HSE run on wurtzite aluminum nitride (P63mc, No. 186), Y_Al–Ti_Al, lowest-energy configuration for each charge state (remark: not checked against measurements) finished: lowest eigenvalue of the elastic dipole tensor in charge state 0 (positive for lattice expansion) = 13.4 eV, second-largest principal component of the elastic dipole tensor for charge state 0 (positive if the defect expands the lattice) = 26.4 eV, highest principal component of the elastic dipole tensor, P_max (charge state 0, positive for expansion of the host) = 28.1 eV